When a Si dangling bond (backed by two C and one O) near the interface of SiO2 on 3C-SiC(001) (0.7 Å into the 3C-SiC from interface 1) is calculated with HISS (remark: one site in one model; shallow levels aren't counted), the stable charge with the Fermi level at the VBM of 3C-SiC is 1 e and the stable charge with the Fermi level at the CBM of 3C-SiC is 0.00 e.